Simulation summary

crystal  system  functional  remark  lower limit of the transition-state imaginary frequency [1/cm]  ZPE(TS) − ZPE(separated reactants) [eV]
amorphous SiO2 with 4.1 OH per nm²  reaction O-H* + GeCl4 → O-GeCl3* + HCl, 1.45 nm² cell  r²SCAN+rVV10  one patch of a glass that a learned potential made; the slab has a lower form  81  -0.07